Computed values

one Ru atom on substrate-free monolayer 1H-MoSe<sub>2</sub> with a Mo-centred vacancy complex that includes all six Se neighbours, three from each face by HSE06+rVV10 on r2SCAN+rVV10 geometries (remark: the same calculation in r2SCAN+rVV10 missed its lab check; includes a lasting relaxation of the sheet; the empty opening is metastable; a lower state that displaces an atom of the sheet isn't counted) => binding energy (at its deepest site, against the free atom, positive if bound) 5.36 eV, energy relative to an adatom on the pristine sheet (at its deepest site) -3.18 eV
monoclinic P21/c ZrO<sub>2</sub> co-doped with Al (12.5%) and Mo (6.25%) on the cation sublattice, fully relaxed, single Zr<sub>26</sub>Al<sub>4</sub>Mo<sub>2</sub>O<sub>64</sub> SQS by DFT-r2SCAN (remark: not checked against measurements; the monoclinic phase is strongly distorted) => mean optical permittivity 4.85
Rh, scandium on a lattice site by RPBE (remark: the same calculation in PBEsol missed its lab check) => isotropic principal value of the elastic dipole (positive if it expands the crystal) 6.8 eV
CH<sub>3</sub>NHCHC* dissociation to CH<sub>2</sub>NHCHC* + H* at the (111) surface of nickel by harmonic transition-state theory on rev-vdW-DF2 (remark: this method missed its lab check on barriers) => log10 of the forward rate constant in s⁻¹ (200 °C) 6.9, log10 of the forward rate constant in s⁻¹ (300 °C) 8.0, log10 of the forward rate constant in s⁻¹ (400 °C) 8.9, log10 of the backward rate constant in s⁻¹ (300 °C, per site at unit coverages) 8.0
amorphous InGaZnO4 with 6.9 OH per nm², Cl atom (bonded to In; accepting an H bond from O; one of 2 alike) of intact adsorbed InCl3, coverage 0.86 per nm² by HSE06 ΔSCF on r2SCAN+rVV10 geometries (remark: its lab check passed, but had no case like this; one small patch, and a learned potential made the glass; the surface is metastable, as it has a lower form; partly dissociated, with a bond stretched by over 18%; a bond of the surface opens) => core-level Cl 2p3/2 binding energy (from the vacuum level of the adsorbate-free surface, calibrated to one measured line) 203.66 eV
gas-phase reaction BCl3(NCMe) → BCl3 + MeCN, NCMe: acetonitrile by PBE0-D3(BJ) => B-N distance to the leaving ligand in the reactant 1.577 Å, total Wiberg-Mayer bond order to the leaving ligand 0.71, relaxed force constant of the bond that breaks 182 N/m, Bader charge on the leaving ligand in the reactant 0.02 e, electronic dissociation energy to unrelaxed fragments 142 kJ/mol
gas-phase reaction e + TiH<sub>2</sub>Cl<sub>2</sub> → TiHCl<sub>2</sub> + H⁺ + 2e by PBE0-D3(BJ)//ωB97X-D3(BJ) (remark: not checked against measurements) => thermochemical threshold energy at 0 K 15.73 eV
gaseous Et2O, name: diethyl ether by PBE0-D3(BJ)//ωB97X-D3(BJ) => vertical ionization energy 9.49 eV, adiabatic ionization energy 9.15 eV
SiOCH, modeled as methylated amorphous SiO<sub>2</sub> with 2.8 Si-CH<sub>3</sub> and 1.4 OH per nm², reaction [C4H10O3P]* + Ru(PhEt)(Et-chd) → [C4H10O3P]Ru(PhEt)* + Et-chd (Ru(PhEt)(Et-chd) = (1-ethyl-1,4-cyclohexadiene)(ethylbenzene)ruthenium) at a full inhibitor layer of butylphosphonic acid (bound by BuPO3H2 + OH* → PC4H10O3* + H2O; 0.7 per nm²), 1.45 nm² supercell, gas pressure 10 Pa by transition-state theory on optB88-vdW//r2SCAN+rVV10 (remark: not checked against measurements; from a constrained structure, not a true saddle; one patch of a glass that a learned potential made; the constraint may raise the top; the products lie above the transition state; the slab may have a lower form; with estimated vibrations) => log10 of the rate constant of the reaction from the adsorbed state in s⁻¹ (250 °C) -14.5
reaction TaI5(g) + 7/3 [AlI3]2(g) + 7 H2(g) → Al3Ta(s) + 5/3 AlI3(g) + 14 HI(g) by RPBE//rev-vdW-DF2 (remark: this method missed its lab check, putting depositions too far uphill) => electronic reaction energy 11.42 eV, reaction free energy with each gas at 1 bar (200 °C) 7.05 eV, reaction free energy with each gas at 1 bar (300 °C) 6.25 eV, reaction free energy with each gas at 1 bar (400 °C) 5.47 eV
free-standing (-111) slab of monoclinic (P21/c) HfO<sub>2</sub> with 5 cation layers, 2×1 lateral cell, bare surfaces by LDA on r2SCAN+rVV10 geometries (remark: not checked against measurements) => surface energy (mean of both faces) 1.4 J/m², energy relative to the bulk monoclinic (P21/c) phase 380.0 meV per cation, magnitude of the difference between its faces' vacuum levels 0.00 eV
TiI4 on Ru(0001) with one hcp-hollow O per four surface Ru atoms in a (2×2) arrangement, coverage 0.99 per nm², intact by rev-vdW-DF2 (remark: partly dissociated, with a bond stretched by over 18%; at best metastable, as a reacted form is lower in r2SCAN+rVV10; a bond of the surface opens) => shortest bond from adsorbate Ti to surface O 1.79 Å
CH<sub>3</sub>N(CH<sub>3</sub>)CCH on the Al/Ni-terminated (110) surface of NiAl by rev-vdW-DF2 => zero-point energy change on adsorption 0.05 eV, net Bader charge on the adsorbate -1.25 e, work function change on adsorption (one adsorbate per 0.94 nm²) -1.08 eV, highest harmonic wavenumber of the adsorbate 3041 cm-1
a free-standing (112) film of 8 cation layers cut from tetragonal (P42/nmc) Hf0.5Zr0.5O2, indexed on a 3.6 × 3.6 × 5.2 Å cell, Hf and Zr in alternate planes, with 1 × (O replaced by 2 Cl) on each face per 37 Å² cell by r2SCAN+rVV10 (remark: not checked against measurements; the film left that phase as it relaxed, and what it became depends on the search) => change from the bulk in the spacing between cation layers 1 and 2 (counted from the surface, mean of both faces) -15.6 %, change from the bulk in the spacing between cation layers 2 and 3 (counted from the surface, mean of both faces) 15.2 %, change from the bulk in the spacing between cation layers 3 and 4 (counted from the surface, mean of both faces) -12.4 %, change from the bulk in the spacing between cation layers 4 and 5 (counted from the surface, mean of both faces) 13.6 %
t-ZrO<sub>2</sub> (space group P42/nmc) co-doped with 6.25% Gd and 3.12% Ti on cation sites plus 1.56% compensating V_O per O site, fully relaxed, single Zr<sub>29</sub>Gd<sub>2</sub>TiO<sub>63</sub> SQS by HSE06 on r2SCAN+rVV10 geometries (remark: not checked against measurements; 4f levels left out) => highest filled level relative to the polar Pca21 phase's (aligned at the anions) -0.14 eV, lowest empty level relative to the polar Pca21 phase's (aligned at the anions) 0.79 eV
HF-modified H:Si(100)-(2×1) (1.7 added HF/nm², originally one H per dimer atom), recoil ejection of SiF2 from the surface, whole SiF<sub>2</sub> group kicked along the outward surface normal, 2 Si–Si bonds to the surface, group's Si atom 1.38 Å below the topmost atom, 1.18 nm² cell, 0 K by HSE06 on r2SCAN geometries (remark: the same calculation in r2SCAN missed its lab check on differences between elements' cohesive energies) => frozen-atom removal energy (to take neutral SiF2 far away with every atom frozen) 3.57 eV
[TaOF<sub>3</sub>(OH)(H<sub>2</sub>O)]⁻ anion in water, distorted octahedral, S = 0 by B3LYP-D4/C-PCM with no outer waters => highest harmonic wavenumber 3827 cm-1
Si2N2O (space group Cmc21), O on N's site next to a vacancy of Si, charge -2, spin 1/2, about C1 symmetry, nucleus: O with 2 Si at 1.63 to 1.67 Å, 2.63 Å from the atom with the most spin by DFT-HSE06 => isotropic ¹⁷O hyperfine coupling a -2.18 MHz, axial ¹⁷O hyperfine coupling b (A∥ = a + 2b) -2.08 MHz, quadrupole coupling eQVzz/h of ¹⁷O -5.95 MHz, field-gradient asymmetry η 0.12, net spin on the atom (in its Voronoi cell) 0.009 electrons, net p spin on the atom (in its PAW sphere) 0.008 electrons
La<sub>3</sub>Pd<sub>4</sub>Ge<sub>4</sub> (space group Immm), structure optimized with r2SCAN, axes chosen so that c > b > a by DFT-PBEsol => mean Fermi velocity 4.05 ×10⁵ m/s
gas-phase reaction e + MoCl<sub>4</sub>Br → MoCl<sub>3</sub>Br + Cl⁺ + 2e by ωB97M-V//ωB97X-D3(BJ) (remark: not checked against measurements) => thermochemical threshold energy at 0 K 14.67 eV
PH* dissociation to H* and P* on the Si-terminated Mo<sub>3</sub>Si(110) surface by harmonic transition-state theory on rev-vdW-DF2 (remark: this method missed its lab check on barriers) => log10 of the forward rate constant in s⁻¹ (200 °C) 11.7, log10 of the forward rate constant in s⁻¹ (300 °C) 12.0, log10 of the forward rate constant in s⁻¹ (400 °C) 12.2, log10 of the backward rate constant in s⁻¹ (300 °C, per site at unit coverages) 11.0
W(110)/m-HfO<sub>2</sub>(010)/W(110) stack with 5.6 extra O atoms per nm², W atom (bonded to 1 Cl at 2.58 Å and 10 W at 2.59 to 3.21 Å; bonded to the added Cl; in the electrode's outer plane) at Cl on O's site (2.1 Å into the monoclinic HfO2(010) from the electrode's outer plane) in a stack by PBEsol ΔSCF on r2SCAN geometries (remark: atoms' shifts narrowly missed their lab check; one small model of the interface; includes a wider rearrangement of the stack; atoms move off their sites) => core-level W 4f binding-energy shift (relative to the same atom without the defect) -0.43 eV, initial-state part of the W 4f shift (relative to the same atom without the defect) -0.48 eV, final-state (screening) part of the W 4f shift (relative to the same atom without the defect) 0.05 eV
V_O with added H near the a-HfO<sub>2</sub>/a-InGaZnO<sub>4</sub> interface, 1.0 Å into the a-InGaZnO<sub>4</sub> from interface 1 by TASK (remark: one site in one model; one charge is only metastable; the passivant doesn't stay bonded at the defect; includes a wider rearrangement of the stack; its depth differs with its charge; the same calculation in HSE06 missed its lab check) => transition level above valence band of amorphous InGaZnO4 (+1/0) 3.62 eV
amorphous InGaZnO_x (In/Ga/Zn molar ratio 1/3/6), O atom (bonded to 2 In and 1 Zn at 1.96 to 2.24 Å), pristine, quenched model 1 by DFT-r2SCAN (remark: such values missed their lab check; a learned potential made the glass) => quadrupole coupling C_Q of ¹⁷O -4.50 MHz, field-gradient asymmetry η 0.74